DFT results

1. RbReO4 (rubidium perrhenate) [I41/a, No. 88]: r2SCAN elastic modulus c11 34.0 GPa, elastic modulus c12 18.9 GPa, elastic modulus c13 15.9 GPa, elastic modulus c33 32.9 GPa, elastic modulus c44 12.5 GPa, elastic modulus c66 14.4 GPa
2. BaCu2V2O8 [I-42d, No. 122]: r2SCAN calculated smallest direct gap 1.36 eV
3. C19H24N4O3 [P1]: r2SCAN+rVV10 carbon 2p occupation number per atom 2.7, C 2p-band center vs. VBM (occupied states) -4.75 eV, hydrogen 1s occupation number per atom 0.7, H 1s-band center vs. VBM (occupied states) -5.04 eV, oxygen 2p occupation number per atom 4.6, O 2p-band center vs. VBM (occupied states) -3.22 eV
4. AgPdV2S4 [P-3m1]: r2SCAN total magnetic moment per atom 0.00 μB/atom
5. K3In3OsO8 [R-3m, No. 166]: r2SCAN ab-plane hole mass 6.1 m0
6. MnFeOTe [P21/m]: HSE06 calculated electronic band gap 0.00 eV
7. MnNiPtGa [F-43m, No. 216]: r2SCAN calculated electronic band gap 0.00 eV
8. SrNiRhGe2 [I-4m2, No. 119]: r2SCAN relative change in magnetic moment per unit volumetric strain, (dM/M)/(dV/V) 1.38, K 77.5 GPa